Task: estimate the anisotropic Eliashberg theory in PBEsol result for ScHf2N3 (#164).
Answer: anisotropic Eliashberg Tc 2.4 K

Task: estimate the r2SCAN result for the CaCu2Al3 (20-21) surface (#191).
Answer: surface energy σ 1.28 J/m²

Task: estimate the PBEsol result for BaSn2Bi (#8).
Answer: magnetic moment 0.00 μ_B/atom

Task: estimate the r2SCAN, for the best-conducting or the mean polarisation result for WAl4 (#8) (remark: above a zero of ε1 at 0.56 eV that is too damped to count).
Answer: lowest plasmon energy (best-conducting or mean polarization) 18.62 eV